First-principles data

AgMg2InTe4 (I-42m) / the study of doping limits (r2SCAN+rVV10, against HSE06's band edges) / p-type pinning level E_pin − E_VBM 0.66 eV / n-type doping limit below the CBM 0.52 eV
chalcopyrite BeSnAs2 (I-42d, no. 122) / the study of doping limits (r2SCAN, against HSE06's band edges) / p-type pinning level E_pin − E_VBM -0.37 eV / n-type doping limit below the CBM 0.09 eV
rhombohedral SbSiTe3 (R-3, no. 148) / the study of doping limits (r2SCAN+rVV10, against HSE06's band edges) / p-type pinning level E_pin − E_VBM -0.54 eV